As measured, As2SiZn (I-42d) has a formation enthalpy of -92.9 kJ/mol, or -0.241 eV/atom. According to r2SCAN, chalcopyrite As<sub>2</sub>SiZn has a heat of formation of -0.28 eV per atom. According to r2SCAN, orthorhombic NTa<sub>3</sub>Zn [Cmcm, No. 63] has a heat of formation of -0.62 eV per atom. According to r2SCAN+rVV10, YIn7Se20 [Cm] has a heat of formation of -0.54 eV per atom. At the HSE06 level, orthorhombic LaO<sub>4</sub>ScSr [Cmc2<sub>1</sub>, No. 36] shows a heat of formation of -3.38 eV per atom.